Calculated properties

According to harmonic transition-state theory on r2SCAN+rVV10//rev-vdW-DF2, C₂H₂* → 2 CH* on Zn-precovered Ir(111) (15.5 Zn/nm²) (1.03 nm² cell) (remark: the same calculation in rev-vdW-DF2 missed its lab check on clean surfaces' barriers; the saddle has no imaginary mode on a rigid slab) has a log10(k_f/s⁻¹) at 200 °C of -10.4, a log10(k_f/s⁻¹) at 300 °C of -6.4, a log10(k_f/s⁻¹) at 400 °C of -3.5, a log₁₀(k_−1/s⁻¹), reverse step, per site with θ = 1 for each reacting adsorbate, T = 300 °C of 10.1 and a reactive sticking coefficient at 300 °C (log10) of -13.9.

According to HSE06 on r2SCAN geometries, an O atom (bonded to 2 In, 1 Ga and 1 Zn; 2.76 Å from the defect) at interstitial H (charge +1; as a hydroxyl; nearest metals Zn at 2.2 Å, Zn at 2.6 Å, In at 2.6 Å, In at 2.7 Å and In at 2.8 Å) in amorphous In-Ga-Zn oxide (In:Ga:Zn = 4:2:3) (remark: such values missed their lab check; a learned potential made the glass) has a ¹⁷O quadrupole coupling constant (C_Q) of 3.46 MHz.